Relaxed structures from a DFT study of a Si vacancy near the interface of SiO2 on Si0.75Ge0.25(001) strained to Si

They can include metastable forms and reference structures, such as a clean host or a free molecule. Learned potentials proposed many of the starting structures, and made any amorphous part.

A periodic cell (Ge20H6O69Si112, charge +1, net moment 1 μB), relaxed in r2SCAN:
207
Lattice="10.8886 0 0 0 10.8886 0 0.5327 0.1803 30.2467" pbc="T T T"
O 2.868 8.224 0.134
O 8.386 2.74 0.263
Si 4.463 4.15 0.627
Si 1.699 7.134 0.559
Si 3.986 9.351 0.607
Si 1.314 1.35 0.673
Si 7.308 1.595 0.762
Si 9.49 3.823 0.84
Si 7.523 7.422 0.768
Si 9.216 9.152 0.754
Si 2.879 5.467 1.848
Si 2.872 0.092 1.936
Si 5.648 8.258 1.943
Si 8.39 5.575 1.991
Si 0.181 8.26 1.974
Si 8.375 0.014 2.114
Si 5.754 2.821 2.062
Si 0.118 2.67 2.185
Si 4.274 1.451 3.302
Si 1.576 4.132 3.323
Si 4.282 6.835 3.262
Si 7.076 4.2 3.412
Si 9.791 6.864 3.374
Si 1.564 9.617 3.352
Si 6.932 9.603 3.409
Si 9.695 1.344 3.533
Si 2.967 2.825 4.715
Si 2.986 8.253 4.69
Si 8.405 8.256 4.719
Ge 5.595 0.096 4.784
Si 8.406 2.829 4.82
Ge 0.237 5.49 4.778
Ge 5.631 5.525 4.769
Ge 0.232 10.903 4.868
Ge 1.645 6.907 6.141
Ge 1.624 1.491 6.184
Ge 7.013 1.471 6.186
Si 4.289 4.141 6.158
Si 9.765 4.152 6.208
Ge 7.079 6.906 6.158
Si 9.721 9.548 6.201
Si 4.294 9.585 6.181
Si 2.976 0.091 7.568
Si 8.408 0.082 7.558
Si 5.657 2.842 7.578
Si 0.254 2.863 7.612
Si 2.993 5.528 7.557
Si 8.422 5.516 7.591
Si 0.237 8.228 7.56
Si 5.736 8.285 7.568
Si 4.303 1.5 8.93
Si 9.729 1.497 8.901
Si 7.048 4.159 8.95
Si 4.39 6.886 8.877
Si 9.798 6.872 8.947
Si 1.615 9.599 8.884
Si 1.637 4.225 8.977
Si 7.127 9.608 8.973
Ge 0.222 0.109 10.232
Si 3.06 8.266 10.201
Ge 5.692 0.119 10.279
Si 8.422 2.849 10.349
Si 3.018 2.907 10.353
Ge 5.692 5.522 10.367
Ge 0.27 5.574 10.439
Si 8.551 8.258 10.368
Ge 1.628 1.484 11.629
Si 4.33 9.629 11.624
Ge 7.025 1.488 11.75
Ge 7.141 6.895 11.747
Si 9.787 4.139 11.798
Ge 1.758 7.045 11.758
Si 9.939 9.612 11.763
Si 4.299 4.242 11.857
Si 5.683 8.297 12.995
Si 1.043 8.971 13.038
Si 2.786 10.792 12.969
Si 8.393 10.864 12.998
Si 0.239 2.708 13.126
Si 5.579 2.784 13.214
Si 8.472 5.513 13.205
Si 2.977 5.661 13.306
Si 9.749 1.19 14.375
Si 7.01 9.582 14.392
Si 4.095 1.361 14.504
Si 1.52 4.143 14.486
Si 7.083 4.108 14.553
Si 4.44 7.162 14.595
Si 9.591 6.763 14.905
Si 0.581 8.22 15.173
Si 8.347 2.475 15.761
Si 10.762 10.441 15.842
Ge 5.478 10.789 15.791
Si 3.009 2.973 15.938
Ge 5.854 5.717 15.867
Si 8.131 8.232 15.987
Ge 10.846 5.086 16.069
Si 4.04 8.905 16.313
H 2.659 9.452 16.277
O 1.152 0.441 16.401
Si 4.095 4.755 17.014
Si 1.455 6.617 16.987
Si 7.047 1.106 17.166
Si 10.037 3.191 17.191
O 2.926 5.925 17.281
O 2.325 2.429 17.366
Si 9.161 9.789 17.373
Si 0.899 1.653 17.469
Ge 6.826 7.15 17.628
O 8.059 10.909 17.882
O 6.417 2.134 18.264
O 4.789 4.254 18.416
O 0.961 7.35 18.358
Si 5.012 8.432 18.432
H 9.647 3.512 18.584
O 9.732 8.974 18.683
O 0.565 0.965 18.887
Si 6.089 3.513 19.057
O 7.419 4.467 19.111
O 9.561 6.335 19.172
Si 10.523 7.66 19.243
O 5.412 9.853 19.18
Si 7.972 5.986 19.406
O 4.38 7.492 19.624
Si 10.965 1.085 20.421
O 9.347 0.986 20.602
O 5.69 3.138 20.559
O 11.011 8.037 20.738
Si 5.503 10.322 20.746
O 4.637 0.758 21.013
O 0.583 2.504 20.976
O 7.782 6.285 20.998
O 7.037 10.629 21.142
O 0.713 10.67 21.147
O 3.163 2.868 21.307
Si 4.408 7.601 21.25
Si 4.653 2.306 21.472
O 4.868 9.113 21.628
O 1.527 4.887 21.676
Si 10.905 9.327 21.726
Si 8.505 10.993 21.687
O 2.924 7.219 21.76
Si 1.696 3.267 21.859
O 9.321 9.616 21.946
O 5.439 6.584 21.963
Si 6.92 6.082 22.364
Si 2.276 5.993 22.59
O 6.925 4.526 22.822
O 5.205 2.479 22.985
O 8.45 0.929 23.073
O 0.757 9.029 23.121
O 3.478 5.202 23.335
O 1.435 2.781 23.374
O 7.482 6.951 23.619
Si 6.185 3.472 23.813
O 1.314 6.556 23.755
H 1.906 3.2 24.102
Si 0.569 7.897 24.253
O 9.9 7.571 24.367
Si 8.071 1.196 24.616
O 7.208 2.562 24.666
O 5.336 4.326 24.894
Si 3.932 5.106 24.874
Si 8.456 7.159 24.901
O 7.218 10.797 25.142
O 9.402 1.455 25.522
O 4.094 6.576 25.518
O 2.76 4.217 25.562
O 8.601 5.764 25.729
O 1.141 8.405 25.666
O 7.944 8.348 25.889
H 2.678 10.418 25.856
O 5.437 8.87 25.963
Si 6.9 9.564 26.146
O 0.785 2.698 26.395
Si 4.559 7.667 26.624
Si 2.065 9.33 26.625
Si 10.154 2.212 26.742
Si 2.062 3.569 26.862
O 9.327 3.563 27.13
Si 8.959 5.147 27.181
O 3.233 8.364 27.247
O 3.152 2.622 27.592
O 6.98 10.204 27.646
O 5.308 4.187 27.653
O 5.443 6.857 27.732
O 1.684 4.786 27.849
O 10.213 5.983 27.832
O 1.147 9.974 27.798
O 10.284 1.129 27.955
O 5.436 1.485 27.974
O 7.644 5.345 28.102
Si 4.61 2.845 28.251
Si 6.054 5.474 28.32
Si 6.216 0.264 28.709
Si 11.032 10.809 28.745
Si 0.599 5.56 28.751
O 9.963 9.783 29.422
O 1.38 6.781 29.492
O 5.156 10.228 29.52
H 7.789 7.351 29.579
O 7.274 0.955 29.718
O 4.487 3.142 29.849
O 10.928 4.518 29.844
O 5.786 5.424 29.93
O 0.942 0.502 30.027
H 2.405 2.509 29.988

A periodic cell (Ge20H6O69Si112, charge +2), relaxed in HSE06:
207
Lattice="10.8886 0 0 0 10.8886 0 0.5327 0.1803 30.2467" pbc="T T T"
O 2.818 8.235 0.194
O 8.322 2.76 0.297
Si 4.416 4.168 0.629
Si 1.657 7.139 0.607
Si 3.941 9.357 0.647
Si 1.28 1.324 0.705
Si 7.248 1.606 0.775
Si 7.471 7.425 0.797
Si 9.163 9.158 0.769
Si 9.439 3.826 0.869
Si 2.829 5.465 1.86
Si 2.818 0.083 1.982
Si 8.329 5.576 2.013
Si 5.59 8.249 1.966
Si 0.107 8.254 1.996
Si 8.3 0.012 2.116
Si 5.685 2.824 2.066
Si 0.054 2.647 2.194
Si 4.212 1.46 3.329
Si 1.513 4.12 3.323
Si 4.21 6.826 3.278
Si 6.998 4.202 3.424
Si 9.709 6.865 3.408
Si 1.476 9.612 3.375
Si 6.863 9.6 3.421
Si 9.614 1.334 3.539
Si 2.892 2.826 4.725
Si 2.886 8.231 4.673
Si 8.304 8.251 4.739
Ge 5.517 0.082 4.792
Si 8.325 2.818 4.803
Ge 0.162 5.465 4.776
Ge 5.54 5.508 4.775
Ge 0.131 10.899 4.878
Ge 1.556 6.89 6.15
Ge 1.53 1.495 6.185
Ge 6.936 1.468 6.186
Si 4.199 4.138 6.186
Si 9.675 4.126 6.199
Ge 6.952 6.902 6.181
Si 9.619 9.539 6.215
Si 4.173 9.564 6.151
Si 2.86 0.051 7.528
Si 8.324 5.488 7.548
Si 11.011 8.208 7.548
Si 8.309 0.074 7.573
Si 5.569 2.82 7.574
Si 0.161 2.853 7.618
Si 2.897 5.524 7.578
Si 5.545 8.264 7.569
Si 4.177 1.448 8.872
Si 9.653 1.469 8.918
Si 6.97 4.143 8.922
Si 9.669 6.853 8.908
Si 1.506 9.568 8.871
Si 6.93 9.614 8.92
Si 1.517 4.244 8.992
Si 4.216 6.896 8.965
Si 8.298 8.189 10.244
Ge 5.543 0.13 10.292
Si 2.916 2.847 10.262
Si 8.357 2.84 10.324
Ge 5.62 5.513 10.327
Si 2.826 8.272 10.32
Ge 11.05 10.926 10.278
Ge 11.028 5.622 10.444
Si 9.525 9.655 11.531
Ge 1.537 1.46 11.67
Ge 6.936 1.5 11.699
Si 4.237 4.147 11.696
Si 4.226 9.546 11.686
Si 9.701 4.148 11.761
Ge 7.032 6.867 11.773
Ge 1.475 7.12 11.957
Si 3.207 0.342 12.884
Si 8.204 10.82 13.032
Si 11.051 2.758 13.085
Si 2.888 5.47 13.105
Si 5.557 8.22 13.056
Si 5.639 2.919 13.173
Si 8.485 5.561 13.183
Si 0.638 8.425 14.147
Si 9.626 1.275 14.223
Si 1.561 4.067 14.448
Si 4.239 6.863 14.412
Si 7.081 4.234 14.543
Si 6.879 9.488 14.475
Si 4.342 1.501 14.57
Si 9.775 6.84 14.732
Si 10.801 10.476 15.361
Si 2.58 8.024 15.606
Si 8.359 2.589 15.69
Si 3.037 2.926 15.921
Ge 5.734 5.717 15.897
Si 8.165 8.113 15.89
Ge 5.537 10.845 15.937
Ge 11.058 5.245 15.976
O 1.075 0.464 16.139
Si 10.123 3.331 17.005
Si 3.771 9.539 16.972
Si 4.205 4.518 17.131
Si 9.364 9.645 17.066
Si 7.29 1.099 17.152
Si 1.804 6.448 17.205
Si 0.839 1.625 17.283
O 2.322 2.287 17.276
Ge 6.838 7.129 17.592
O 8.414 10.88 17.591
O 3.036 5.509 17.719
H 2.932 10.479 17.752
O 5.061 3.889 18.348
O 6.849 1.964 18.446
H 9.755 3.621 18.408
O 10.038 8.912 18.353
O 1.121 7.16 18.485
Si 5.167 8.529 18.562
O 0.382 0.958 18.677
Si 6.369 3.351 19.127
O 7.59 4.428 19.117
O 9.577 6.393 19.143
Si 10.632 7.639 19.179
O 5.717 9.875 19.329
Si 8.019 5.977 19.413
O 4.599 7.529 19.721
Si 10.997 1.148 20.275
O 5.904 3.065 20.621
O 9.41 1.139 20.653
O 0.777 2.547 20.695
O 10.996 8.124 20.663
Si 5.616 10.388 20.88
O 4.664 0.784 21.044
O 7.777 6.277 20.986
O 0.763 10.726 20.97
O 3.31 2.994 21.199
Si 4.514 7.653 21.347
O 7.096 10.803 21.332
Si 4.742 2.338 21.48
O 1.59 4.932 21.599
Si 10.957 9.422 21.637
Si 1.799 3.311 21.693
O 3.005 7.257 21.749
O 4.952 9.171 21.722
Si 8.602 0.25 21.765
O 9.393 9.739 21.903
O 5.511 6.644 22.1
Si 6.996 6.104 22.413
Si 2.298 6.039 22.552
O 6.965 4.555 22.881
O 5.21 2.53 23.011
O 0.817 9.118 23.019
O 8.595 1.015 23.176
O 1.476 2.727 23.16
O 3.451 5.239 23.349
O 1.283 6.635 23.647
O 7.639 6.979 23.609
H 1.862 3.126 23.942
Si 6.187 3.511 23.855
Si 0.634 8.014 24.183
O 9.971 7.745 24.429
Si 8.077 1.235 24.685
O 7.19 2.584 24.707
O 5.312 4.37 24.906
Si 3.9 5.139 24.887
Si 8.546 7.237 24.929
O 7.208 10.825 25.15
O 4.054 6.604 25.535
O 1.3 8.536 25.54
O 9.359 1.479 25.643
O 2.728 4.251 25.568
O 8.707 5.843 25.75
O 7.947 8.393 25.902
O 5.437 8.866 25.955
H 2.741 10.571 25.994
Si 6.883 9.589 26.153
O 0.76 2.724 26.39
Si 4.539 7.691 26.634
Si 2.1 9.417 26.634
Si 10.146 2.256 26.816
Si 2.027 3.603 26.862
O 9.34 3.622 27.186
Si 8.961 5.204 27.213
O 3.238 8.424 27.265
O 3.11 2.661 27.601
O 5.292 4.186 27.669
O 5.394 6.864 27.748
O 6.915 10.226 27.655
O 1.078 9.963 27.772
O 1.619 4.801 27.858
O 10.175 6.036 27.928
O 10.312 1.188 28.035
O 5.363 1.488 28.008
O 7.604 5.391 28.069
Si 4.563 2.864 28.265
Si 6.021 5.486 28.323
Si 6.159 0.275 28.731
Si 0.569 5.569 28.8
Si 11.019 10.809 28.766
O 9.933 9.803 29.448
O 1.367 6.774 29.539
H 7.732 7.342 29.615
O 5.123 10.241 29.575
O 7.221 0.977 29.728
O 4.421 3.174 29.857
O 10.905 4.528 29.899
O 5.764 5.423 29.936
O 0.97 0.44 30.048
H 2.385 2.491 30.039

A periodic cell (Ge20H6O69Si112, charge +2), relaxed in HSE06:
207
Lattice="10.8886 0 0 0 10.8886 0 0.5327 0.1803 30.2467" pbc="T T T"
O 2.822 8.229 0.194
O 8.324 2.75 0.291
Si 4.418 4.159 0.632
Si 1.664 7.134 0.613
Si 3.946 9.35 0.646
Si 1.288 1.309 0.707
Si 7.252 1.598 0.775
Si 7.472 7.416 0.791
Si 9.163 9.147 0.768
Si 9.444 3.815 0.862
Si 2.832 5.457 1.862
Si 2.827 0.073 1.982
Si 8.329 5.564 2.002
Si 0.107 8.248 1.995
Si 5.592 8.239 1.961
Si 5.686 2.812 2.065
Si 8.301 10.891 2.113
Si 0.058 2.638 2.186
Si 4.211 1.451 3.33
Si 1.511 4.11 3.319
Si 4.212 6.82 3.276
Si 6.999 4.193 3.418
Si 9.705 6.853 3.397
Si 1.48 9.608 3.372
Si 6.861 9.591 3.415
Si 9.617 1.326 3.532
Si 2.885 2.815 4.722
Si 2.881 8.218 4.67
Si 8.302 8.237 4.726
Ge 5.511 0.067 4.786
Si 8.322 2.806 4.795
Ge 0.155 5.453 4.766
Ge 5.538 5.497 4.77
Ge 0.135 10.894 4.872
Ge 1.547 6.874 6.14
Si 4.162 9.556 6.148
Ge 1.523 1.492 6.192
Ge 6.93 1.455 6.172
Si 4.19 4.129 6.177
Si 9.668 4.116 6.192
Ge 6.949 6.894 6.173
Si 9.622 9.525 6.194
Si 2.854 0.046 7.532
Si 8.305 0.046 7.542
Si 8.32 5.478 7.542
Si 11.012 8.202 7.532
Si 5.556 2.804 7.555
Si 0.145 2.852 7.623
Si 2.871 5.499 7.572
Si 5.532 8.246 7.556
Si 4.177 1.448 8.87
Si 9.624 1.448 8.894
Si 6.953 4.13 8.899
Si 9.674 6.848 8.894
Si 4.189 6.877 8.942
Si 1.496 9.555 8.868
Si 6.912 9.614 8.892
Si 1.508 4.229 9.016
Si 8.272 8.166 10.204
Ge 5.535 0.098 10.267
Si 2.879 2.798 10.285
Si 8.322 2.811 10.296
Ge 5.571 5.474 10.293
Si 2.844 8.274 10.31
Ge 11.042 10.936 10.26
Ge 11.021 5.645 10.469
Si 9.442 9.697 11.441
Ge 1.563 1.395 11.693
Ge 6.888 1.494 11.687
Si 4.196 4.13 11.693
Si 9.694 4.1 11.716
Ge 6.964 6.857 11.71
Si 4.201 9.609 11.657
Ge 1.501 7.175 12.005
Si 11.047 2.724 13.045
Si 5.521 8.23 12.99
Si 8.192 10.838 13.009
Si 8.317 5.415 13.066
Si 2.893 5.49 13.115
Si 2.825 10.825 13.109
Si 5.495 2.808 13.181
Si 1.369 9.102 14.001
Si 9.636 1.261 14.216
Si 1.559 4.041 14.405
Si 4.297 6.859 14.411
Si 6.839 9.502 14.407
Si 4.161 1.365 14.528
Si 6.97 4.12 14.54
Si 9.4 6.509 14.792
Si 10.864 10.536 15.403
Si 8.371 2.585 15.666
Si 2.751 8.097 15.651
Si 8.162 8.17 15.814
Si 3.022 2.904 15.915
Ge 11.097 5.301 15.904
Ge 5.759 5.7 15.89
Ge 5.552 10.879 15.899
O 1.073 0.579 16.204
Si 10.102 3.407 16.969
Si 3.895 9.575 17.044
Si 9.413 9.656 17.039
Si 7.304 1.102 17.126
Si 4.196 4.518 17.098
Si 1.821 6.526 17.155
Si 0.822 1.733 17.337
O 2.3 2.402 17.335
O 3.01 5.521 17.645
Ge 6.891 7.11 17.571
O 8.406 10.85 17.551
H 3.004 10.504 17.781
H 9.721 3.78 18.346
O 5.042 3.895 18.331
O 10.015 8.885 18.336
O 6.847 1.966 18.419
O 1.128 7.179 18.458
Si 5.271 8.554 18.607
O 11.215 1.045 18.704
Si 6.351 3.348 19.107
O 7.574 4.425 19.114
O 9.605 6.371 19.158
Si 10.64 7.633 19.171
Si 8.043 5.96 19.416
O 5.846 9.869 19.399
O 4.701 7.524 19.739
Si 10.97 1.188 20.309
O 5.887 3.057 20.599
O 11.011 8.139 20.645
O 9.387 1.168 20.694
O 0.755 2.576 20.746
Si 5.641 10.398 20.934
O 4.656 0.776 21.038
O 7.79 6.265 20.986
O 0.746 10.748 20.96
O 3.301 2.987 21.21
Si 4.556 7.65 21.364
Si 4.737 2.332 21.476
O 7.082 10.858 21.456
O 1.603 4.949 21.608
Si 10.954 9.434 21.623
Si 1.802 3.328 21.724
O 3.039 7.252 21.726
Si 8.613 0.264 21.816
O 4.963 9.173 21.751
O 9.386 9.735 21.883
O 5.542 6.646 22.134
Si 7.026 6.091 22.423
Si 2.323 6.054 22.551
O 6.985 4.541 22.882
O 5.223 2.523 23
O 0.816 9.135 23.004
O 8.679 1.002 23.236
O 1.493 2.759 23.198
O 3.469 5.246 23.349
O 1.316 6.667 23.643
O 7.687 6.964 23.608
Si 6.199 3.499 23.854
H 1.887 3.162 23.975
Si 0.656 8.04 24.18
O 10.001 7.753 24.449
Si 8.095 1.226 24.72
O 7.198 2.569 24.705
O 5.321 4.357 24.902
Si 3.912 5.133 24.89
Si 8.576 7.233 24.939
O 7.214 10.815 25.156
O 4.067 6.594 25.544
O 1.335 8.58 25.521
O 2.733 4.246 25.56
O 9.351 1.471 25.705
O 8.734 5.838 25.757
O 7.958 8.384 25.904
O 5.447 8.854 25.959
H 2.781 10.594 26.037
Si 6.891 9.578 26.159
O 0.765 2.723 26.399
Si 4.546 7.683 26.643
Si 2.124 9.433 26.645
Si 10.159 2.259 26.853
Si 2.035 3.602 26.862
O 9.355 3.628 27.214
Si 8.975 5.208 27.227
O 3.246 8.418 27.269
O 3.123 2.661 27.593
O 5.307 4.18 27.671
O 6.923 10.217 27.659
O 5.397 6.858 27.76
O 1.085 9.963 27.775
O 1.629 4.805 27.853
O 10.186 6.046 27.937
O 5.369 1.481 28.007
O 10.34 1.199 28.075
O 7.613 5.398 28.07
Si 4.573 2.859 28.265
Si 6.03 5.481 28.33
Si 6.162 0.268 28.732
Si 0.58 5.567 28.804
Si 11.03 10.797 28.783
O 9.934 9.79 29.445
O 1.378 6.768 29.544
H 7.73 7.342 29.607
O 5.124 10.233 29.57
O 7.224 0.97 29.727
O 4.42 3.17 29.855
O 10.913 4.517 29.893
O 5.774 5.412 29.942
H 2.381 2.46 30.016
O 0.98 0.4 30.075

A periodic cell (Ge20H6O69Si112, charge +1, net moment 1 μB), relaxed in HSE06:
207
Lattice="10.8886 0 0 0 10.8886 0 0.5327 0.1803 30.2467" pbc="T T T"
O 2.825 8.227 0.192
O 8.325 2.748 0.292
Si 4.422 4.158 0.642
Si 1.667 7.131 0.619
Si 1.292 1.309 0.715
Si 3.948 9.347 0.653
Si 7.253 1.596 0.783
Si 7.476 7.416 0.8
Si 9.168 9.147 0.776
Si 9.443 3.813 0.869
Si 2.835 5.456 1.868
Si 2.829 0.071 1.988
Si 8.332 5.562 2.009
Si 0.112 8.245 2.001
Si 5.595 8.239 1.967
Si 5.689 2.81 2.072
Si 8.304 10.89 2.119
Si 0.059 2.636 2.191
Si 4.214 1.448 3.338
Si 1.514 4.108 3.327
Si 4.216 6.819 3.284
Si 7.002 4.191 3.427
Si 9.71 6.851 3.404
Si 1.484 9.605 3.38
Si 6.864 9.589 3.424
Si 9.621 1.324 3.541
Si 2.888 2.813 4.729
Si 2.885 8.217 4.677
Si 8.307 8.235 4.732
Ge 5.516 0.066 4.795
Si 8.326 2.804 4.803
Ge 0.159 5.452 4.774
Ge 5.543 5.496 4.777
Ge 0.141 10.893 4.878
Ge 1.552 6.874 6.149
Ge 1.527 1.49 6.201
Ge 6.936 1.454 6.183
Si 4.194 4.128 6.184
Si 9.673 4.114 6.201
Ge 6.957 6.892 6.18
Si 9.628 9.525 6.201
Si 4.166 9.553 6.156
Si 8.314 0.045 7.55
Si 11.017 8.201 7.54
Si 2.858 10.932 7.54
Si 5.56 2.804 7.562
Si 0.151 2.852 7.633
Si 2.877 5.499 7.579
Si 8.324 5.476 7.55
Si 5.54 8.243 7.559
Si 4.182 1.447 8.877
Si 9.632 1.448 8.907
Si 6.958 4.129 8.91
Si 9.681 6.845 8.905
Si 4.198 6.877 8.948
Si 1.502 9.552 8.879
Si 6.921 9.611 8.897
Si 1.512 4.232 9.025
Si 8.27 8.156 10.214
Ge 5.544 0.094 10.267
Si 2.881 2.796 10.288
Si 8.331 2.815 10.308
Ge 5.579 5.476 10.304
Si 2.856 8.271 10.316
Ge 11.05 10.936 10.271
Ge 11.029 5.646 10.482
Si 9.434 9.704 11.445
Ge 1.57 1.399 11.703
Ge 6.892 1.492 11.692
Si 4.199 4.127 11.698
Si 9.684 4.121 11.731
Ge 6.981 6.84 11.731
Si 4.211 9.613 11.661
Ge 1.508 7.186 12.009
Si 11.05 2.735 13.041
Si 5.534 8.233 12.992
Si 8.189 10.833 13.026
Si 8.336 5.429 13.119
Si 2.894 5.488 13.116
Si 2.833 10.825 13.117
Si 5.497 2.803 13.191
Si 1.363 9.109 13.982
Si 9.637 1.272 14.213
Si 1.554 4.053 14.414
Si 4.298 6.864 14.406
Si 6.851 9.485 14.434
Si 4.164 1.361 14.528
Si 6.973 4.121 14.515
Si 9.575 6.7 14.627
Si 10.854 10.533 15.389
Si 2.736 8.095 15.638
Si 8.366 2.592 15.663
Si 8.173 8.128 15.823
Si 3.019 2.901 15.904
Ge 11.059 5.312 15.873
Ge 5.764 5.695 15.876
Ge 5.548 10.872 15.903
O 1.062 0.572 16.2
Si 10.103 3.426 16.958
Si 3.878 9.569 17.039
Si 9.39 9.649 17.014
Si 7.305 1.106 17.117
Si 4.193 4.521 17.078
Si 1.8 6.502 17.122
Si 0.81 1.739 17.32
O 2.295 2.395 17.324
O 3.01 5.523 17.631
Ge 6.873 7.128 17.557
O 8.413 10.864 17.552
H 2.988 10.503 17.772
H 9.713 3.751 18.346
O 5.032 3.896 18.321
O 10.019 8.9 18.322
O 6.842 1.967 18.416
O 1.117 7.164 18.434
Si 5.248 8.534 18.598
O 0.334 1.057 18.702
Si 6.344 3.353 19.089
O 7.564 4.432 19.111
Si 10.633 7.635 19.139
O 9.587 6.382 19.151
Si 8.019 5.977 19.39
O 5.835 9.849 19.4
O 4.667 7.527 19.752
Si 10.963 1.187 20.297
O 5.878 3.063 20.587
O 11.014 8.133 20.621
O 9.379 1.164 20.688
O 0.739 2.572 20.765
Si 5.631 10.393 20.922
O 4.65 0.775 21.026
O 7.771 6.274 20.971
O 0.736 10.748 20.957
O 3.292 2.984 21.21
Si 4.543 7.658 21.37
Si 4.732 2.332 21.458
O 7.07 10.858 21.456
O 1.596 4.946 21.618
Si 10.945 9.423 21.597
Si 1.795 3.324 21.727
Si 8.606 0.252 21.8
O 3.029 7.26 21.753
O 4.951 9.181 21.762
O 9.374 9.72 21.859
O 5.531 6.658 22.149
Si 7.019 6.098 22.407
Si 2.315 6.052 22.559
O 6.978 4.548 22.874
O 5.219 2.523 22.987
O 0.798 9.124 22.985
O 8.685 0.975 23.232
O 1.497 2.762 23.208
O 3.461 5.241 23.356
O 7.693 6.961 23.599
O 1.306 6.66 23.655
Si 6.196 3.496 23.836
H 1.903 3.169 23.976
Si 0.651 8.043 24.172
O 9.999 7.76 24.468
Si 8.095 1.22 24.708
O 7.202 2.565 24.681
O 5.321 4.345 24.898
Si 3.916 5.126 24.891
Si 8.571 7.232 24.934
O 7.21 10.816 25.16
O 4.076 6.587 25.547
O 1.343 8.6 25.501
O 2.737 4.242 25.569
O 9.348 1.474 25.697
O 8.729 5.837 25.757
O 7.945 8.379 25.9
O 5.438 8.858 25.967
H 2.796 10.597 26.054
Si 6.886 9.579 26.161
O 0.765 2.719 26.404
Si 4.544 7.679 26.646
Si 2.124 9.434 26.643
Si 10.156 2.256 26.849
Si 2.036 3.599 26.868
O 9.354 3.627 27.21
Si 8.975 5.208 27.226
O 3.236 8.407 27.267
O 3.123 2.658 27.6
O 5.306 4.179 27.672
O 6.922 10.216 27.661
O 5.397 6.857 27.764
O 1.079 9.96 27.769
O 1.628 4.801 27.857
O 10.188 6.042 27.935
O 5.371 1.481 28.01
O 10.334 1.193 28.068
O 7.612 5.396 28.069
Si 4.575 2.858 28.271
Si 6.03 5.48 28.335
Si 6.163 0.266 28.739
Si 0.579 5.564 28.81
Si 11.031 10.797 28.783
O 1.378 6.765 29.547
O 9.939 9.791 29.45
H 7.736 7.344 29.614
O 5.123 10.23 29.572
O 7.226 0.968 29.73
O 4.426 3.17 29.858
O 10.908 4.513 29.892
O 5.776 5.41 29.945
H 2.388 2.465 30.031
O 0.991 0.409 30.062
